Simulation summary

Formula  Symmetry  Case  experimental value  Functional  Result
CrKF3  I4/mcm  -  -  r2SCAN+U+rVV10  theoretical density 3.41 g/cm³; ΔE vs. competing phases 49 meV per atom
Co2TeO6  P-31c  -  -  r2SCAN+U  theoretical density 6.03 g/cm³; ΔE vs. competing phases 51 meV per atom
Mo3S4  P-1  -  Mo3S4 (R-3): density = 5.2 g/cm³ (X-ray density from lattice parameters)  r2SCAN  theoretical density 6.07 g/cm³; ΔE vs. competing phases 75 meV per atom; cohesive energy 4.86 eV per atom; DOS at the Fermi level 0.34 per eV per atom
CrF2  R-3  -  CrF2 (P21/c): density = 3.79 g/cm³ (298 K)  r2SCAN+U+rVV10  theoretical density 3.51 g/cm³; ΔE vs. competing phases 68 meV per atom
Fe2LaNaO6  Fm-3m  -  -  r2SCAN  theoretical density 5.70 g/cm³; ΔE vs. competing phases 3 meV per atom; cohesive energy 5.28 eV per atom; DOS at the Fermi level 0.18 per eV per atom
MgSc3  P63/mmc  -  -  PBE  theoretical density 2.73 g/cm³; ΔE vs. competing phases 39 meV per atom; cohesive energy 3.45 eV per atom; DOS at the Fermi level 1.62 per eV per atom
CdSrSb2  P21/m  -  -  r2SCAN+rVV10  theoretical density 6.22 g/cm³; ΔE vs. competing phases 5 meV per atom; cohesive energy 2.92 eV per atom; DOS at the Fermi level 0.03 per eV per atom
Mn2BaN2  I4/mmm  -  -  r2SCAN  theoretical density 6.28 g/cm³; ΔE vs. competing phases 12 meV per atom; cohesive energy 4.28 eV per atom
W2Li2O7  C2/m  -  -  PBE  theoretical density 3.16 g/cm³; ΔE vs. competing phases 11 meV per atom; cohesive energy 6.03 eV per atom
KFeI4  I222  -  -  r2SCAN+rVV10  theoretical density 3.90 g/cm³; ΔE vs. competing phases 11 meV per atom; cohesive energy 2.72 eV per atom
In2PtSr  Cmcm  -  -  PBE  theoretical density 8.46 g/cm³; ΔE vs. competing phases -36 meV per atom; cohesive energy 3.62 eV per atom; DOS at the Fermi level 0.46 per eV per atom
HfMoO4(TeO3)  P21/c  no spin  -  r2SCAN  theoretical density 5.60 g/cm³; cohesive energy 5.67 eV per atom
Sn3La5  I4/mcm  -  -  PBE  theoretical density 6.58 g/cm³; ΔE vs. competing phases 16 meV per atom; cohesive energy 4.52 eV per atom; DOS at the Fermi level 1.30 per eV per atom
Mn4CaO5  I-4  -  -  r2SCAN+U  theoretical density 4.04 g/cm³; ΔE vs. competing phases 49 meV per atom
YRb3H6  P21/c  -  -  PBE  theoretical density 2.54 g/cm³; ΔE vs. competing phases 89 meV per atom; cohesive energy 2.26 eV per atom
NaLa2RhO6  P21/c  -  -  r2SCAN  theoretical density 6.27 g/cm³; ΔE vs. competing phases -10 meV per atom; cohesive energy 5.61 eV per atom
BiZnK  P63/mmc  -  -  r2SCAN  theoretical density 5.17 g/cm³; ΔE vs. competing phases -46 meV per atom; cohesive energy 1.92 eV per atom; DOS at the Fermi level 0.02 per eV per atom
Co2TaHf  Fm-3m  -  -  r2SCAN  theoretical density 13.11 g/cm³; ΔE vs. competing phases 44 meV per atom; cohesive energy 6.21 eV per atom; DOS at the Fermi level 0.80 per eV per atom
Ta3NiB4H  Pmmm  -  -  r2SCAN  theoretical density 12.70 g/cm³; ΔE vs. competing phases 68 meV per atom; cohesive energy 6.80 eV per atom; DOS at the Fermi level 0.31 per eV per atom
beta-HfNBr  -  -  -  r2SCAN  theoretical density 7.93 g/cm³; ΔE vs. competing phases -148 meV per atom; cohesive energy 6.10 eV per atom
K2LiBO3  C2  -  density = 2.5 g/cm³ (single crystal, calculated from the measured cell, X-ray diffraction)  r2SCAN  theoretical density 2.53 g/cm³; ΔE vs. competing phases -13 meV per atom; cohesive energy 4.80 eV per atom
NiSc12Si7  Imm2  no spin  -  PBE  theoretical density 3.43 g/cm³; cohesive energy 5.00 eV per atom; DOS at the Fermi level 0.75 per eV per atom
GaMnPt2  I4/mmm  -  -  r2SCAN  theoretical density 14.60 g/cm³; ΔE vs. competing phases 31 meV per atom; cohesive energy 5.06 eV per atom; DOS at the Fermi level 0.28 per eV per atom
Mn2Li5SbP2  I4/mmm  -  -  r2SCAN+rVV10  theoretical density 3.30 g/cm³; ΔE vs. competing phases 30 meV per atom; cohesive energy 3.21 eV per atom; DOS at the Fermi level 0.05 per eV per atom